| Formula | Space group | Case | Theory | Remark | Result |
|---|---|---|---|---|---|
| Ni2Pd (11-20) | P-3m1 | thickness t = 4.0 Å | vdW-DF-cx | - | density of electronic states g(E) within roughly 0.2 eV on either side of the Fermi level 1.834 states/eV per atom; spin polarization ratio near the Fermi energy -76.87 %; highest spin magnetic moment among all atomic sites 0.901 Bohr magnetons |
| ThCr2Si2-type Co2LaP2 (101) | - | thickness t = 7.1 Å | DFT (PBE) | - | density of electronic states g(E) within roughly 0.2 eV on either side of the Fermi level 0.621 states/eV per atom; highest spin magnetic moment among all atomic sites 0.002 Bohr magnetons |
| TiB | Pnma | (001) surface, 9.1 Å film | PW91 | - | density of electronic states g(E) within roughly 0.2 eV on either side of the Fermi level 0.723 states/eV per atom |
| Si4TiV | F222 | - | DFT (PBEsol) | - | density of electronic states g(E) within roughly 0.2 eV on either side of the Fermi level 0.330 states/eV per atom |
| AgIn (11-20) | P3m1 | thickness t = 7.8 Å | DFT (PBEsol) | doubtful | density of electronic states g(E) within roughly 0.2 eV on either side of the Fermi level 0.342 states/eV per atom |
| CdSnPAs | R3m | - | DFT (PBEsol) | - | density of electronic states g(E) within roughly 0.2 eV on either side of the Fermi level 0.236 states/eV per atom; Fermi velocity averaged over the Fermi surface 3.769 10⁵ m/s |
| Te (001) | Pm-3m | thickness t = 16.0 Å | DFT (PBE) | - | density of electronic states g(E) within roughly 0.2 eV on either side of the Fermi level 0.628 states/eV per atom |
| Al3CuPt (11-20) | P3m1 | thickness t = 8.5 Å | DFT (PBE) | - | density of electronic states g(E) within roughly 0.2 eV on either side of the Fermi level 0.312 states/eV per atom |
| hcp Cu | - | - | DFT (PBE) | - | density of electronic states g(E) within roughly 0.2 eV on either side of the Fermi level 0.313 states/eV per atom; Fermi velocity averaged over the Fermi surface 9.932 10⁵ m/s |
| HfTiTaN3 | P3m1 | (11-20) surface, 9.2 Å film | DFT (PBE) | - | density of electronic states g(E) within roughly 0.2 eV on either side of the Fermi level 0.477 states/eV per atom |
| MoN2Ti | P-3m1 | - | AM05 | doubtful | density of electronic states g(E) within roughly 0.2 eV on either side of the Fermi level 0.261 states/eV per atom; Fermi velocity averaged over the Fermi surface 3.544 10⁵ m/s |
| Zr3MoN4 | P-6m2 | (11-20) surface, 4.7 Å film | r2SCAN meta-GGA | - | density of electronic states g(E) within roughly 0.2 eV on either side of the Fermi level 0.576 states/eV per atom |
| YNi2B2C | I4/mmm | - | r2SCAN meta-GGA | - | density of electronic states g(E) within roughly 0.2 eV on either side of the Fermi level 0.482 states/eV per atom |
| β-Sn (100) | I4_1/amd | thickness t = 5.9 Å | DFT (PBE) | - | density of electronic states g(E) within roughly 0.2 eV on either side of the Fermi level 0.581 states/eV per atom |
| TaMo | Cmmm | (100) surface, 6.4 Å film | DFT (PBEsol) | - | density of electronic states g(E) within roughly 0.2 eV on either side of the Fermi level 1.773 states/eV per atom |
| half-Heusler BiLuPt (110) | - | thickness t = 9.4 Å | DFT (PBE) | doubtful | density of electronic states g(E) within roughly 0.2 eV on either side of the Fermi level 0.172 states/eV per atom |
| N2NbTi | P-6m2 | - | DFT (PBE) | - | density of electronic states g(E) within roughly 0.2 eV on either side of the Fermi level 0.616 states/eV per atom; Fermi velocity averaged over the Fermi surface 2.420 10⁵ m/s |
| GeNiPtSi (100) | Pmn2_1 | thickness t = 3.5 Å | DFT (PBEsol) | - | density of electronic states g(E) within roughly 0.2 eV on either side of the Fermi level 0.601 states/eV per atom |
| Fe2SSe | P2_1/m | 2D slab, 2-layer | r²SCAN+rVV10 | doubtful | density of electronic states g(E) within roughly 0.2 eV on either side of the Fermi level 0.578 states/eV per atom |
| Ta3CN2 | Ama2 | (010) surface, 13.5 Å film | DFT (PBEsol) | - | density of electronic states g(E) within roughly 0.2 eV on either side of the Fermi level 0.370 states/eV per atom |
| YCl | R-3m | - | DFT-LDA | - | density of electronic states g(E) within roughly 0.2 eV on either side of the Fermi level 1.504 states/eV per atom; Fermi velocity averaged over the Fermi surface 0.895 10⁵ m/s |
| Ta2W3 | Fmmm | - | DFT (PBE) | - | density of electronic states g(E) within roughly 0.2 eV on either side of the Fermi level 0.563 states/eV per atom |
| BiGaRu2 (001) | P2_1 | thickness t = 15.2 Å | r2SCAN meta-GGA | - | density of electronic states g(E) within roughly 0.2 eV on either side of the Fermi level 0.796 states/eV per atom |
| TaTiSi2 | - | (100) film, about 10 Å thick (on the ordered crystal's own axes), with Nb for the outermost Ti | PBE+rVV10L | - | density of electronic states g(E) within roughly 0.2 eV on either side of the Fermi level 0.642 states/eV per atom |